{"compound": "Si(100) slab with H surface coverage of 1.7 atoms per square nanometre, built from the bare p(2×2) surface with buckled dimers", "system": "removal of one surface atom as SiH(g), 1.18 nm² surface cell", "method": "r2SCAN+rVV10", "remark": "not checked against measurements; an upper bound", "removal energy (at the easiest site found, with any ligands taken from the surface) [eV]": 6.65}